Compound; Case; Theory; Remark; Base-10 logarithm of the uptake rate on Ru(0001) relative to SiO2 at 150 °C; Base-10 logarithm of the uptake rate on Ru(0001) relative to SiO2 at 250 °C; Base-10 logarithm of the uptake rate on Ru(0001) relative to SiO2 at 350 °C
clean Ru(0001) vs. amorphous SiO2 with 4.1 OH/nm²; "initial uptake of tricarbonyl(trimethylenemethane)ruthenium after the inhibitor benzotriazole (100 Pa; a full layer wherever it stays), under 10 Pa of precursor"; transition-state theory on r2SCAN+rVV10 (no better than guessing on published processes); "this method missed its lab check on sticking probabilities; first steps on ideal surfaces, not a film's selectivity; one patch of a glass that a learned potential made; the reference surface relaxed to a lower form; the slab has a lower form; this approach missed its lab check on selectivity; uptake on Ru(0001) is rough; uptake on SiO2 is rough"; 7.6; 9.4; 8.7